At the r2SCAN meta-GGA level, Au2Ni2Pt3 (I4/mmm) (remark: the magnetic order is undecided) shows a magnetic moment per atom of 0.0 μB per atom.
At the r2SCAN meta-GGA level, CoGeZr (Pnma) shows a magnetic moment per atom of 0.0 μB per atom.
At the HSE06 hybrid DFT level, Ge7S3 (P-3) shows a magnetic moment per atom of 0.0 μB per atom.
According to r2SCAN meta-GGA, O4Sr2Th (Pbam) has a magnetic moment per atom of 0.0 μB per atom.
At the r2SCAN+rVV10 level, CsIn16Ni18RbSb4 (R3m) shows a magnetic moment per atom of 0.0 μB per atom.
According to r2SCAN meta-GGA, C2GeSc6Se3 (C2/m) has a magnetic moment per atom of 0.0 μB per atom.
According to r2SCAN+U, Ni9O10Zn (P-1) has a magnetic moment per atom of 0.1 μB per atom.
At the r2SCAN+rVV10 level, Cl3GeH4N (Pna2_1) shows a magnetic moment per atom of 0.0 μB per atom.
According to r2SCAN meta-GGA, Al2BeP4Si (I-42m) has a magnetic moment per atom of 0.0 μB per atom.
At the r2SCAN+rVV10 level, CsIn4Ni6Sb4 (P6/mmm) shows a magnetic moment per atom of 0.0 μB per atom.
According to r2SCAN meta-GGA, B2Cu5Ge31Ni27 (Pm) has a magnetic moment per atom of 0.0 μB per atom.
According to DFT (PBEsol), C6Ga3Hf10InSb (P3m1) has a magnetic moment per atom of 0.0 μB per atom.
According to r2SCAN meta-GGA, yttrium molybdate (R-3c) has a magnetic moment per atom of 0.0 μB per atom.
According to r2SCAN+rVV10, AsTe2TlZr2 (P-3m1) has a magnetic moment per atom of 0.0 μB per atom.
According to r2SCAN+U, Nd3Cu2GeTaTe4S3O28 (P1) (remark: 4f moments left out) has a magnetic moment per atom of 0.0 μB per atom.
According to r2SCAN meta-GGA, GeSi3Ti2 (C2) has a magnetic moment per atom of 0.0 μB per atom.
At the r2SCAN meta-GGA level, Ge4O9Sn (C2) shows a magnetic moment per atom of 0.0 μB per atom.
According to HSE06 hybrid DFT, Mg2O16Sn2TeZn7 (C2) has a magnetic moment per atom of 0.0 μB per atom.
According to r2SCAN meta-GGA, Ag2Ru2O7 (C2/c) has a magnetic moment per atom of 0.0 μB per atom.
According to r2SCAN+rVV10, L21 Fe2GaNb has a magnetic moment per atom of 0.0 μB per atom.
At the HSE06 hybrid DFT level, O48Sn16TeTi7 (Fmmm) shows a magnetic moment per atom of 0.0 μB per atom.
According to r2SCAN meta-GGA, GaMgO6ScTi (P2/m) has a magnetic moment per atom of 0.0 μB per atom.
At the r2SCAN+rVV10 level, NaSb2Ta4 (I4/mmm) shows a magnetic moment per atom of 0.0 μB per atom.
According to r2SCAN+rVV10, In2Te4Ti (I-4) has a magnetic moment per atom of 0.0 μB per atom.